DFT results

Calculations on a fluorine–vacancy defect pair (FO–VO) in zircon-type hafnium silicate (spin-1/2 center with charge 0, near-Cs symmetry) with PBEsol on HSE06 geometries (remark: this charge is never the stable one) yield a net spin on all the F atoms of 0.06 electrons, a net spin on all the Hf atoms of 0.27 electrons, a net spin on all the O atoms of 0.26 electrons and a net spin on all the Si atoms of 0.41 electrons.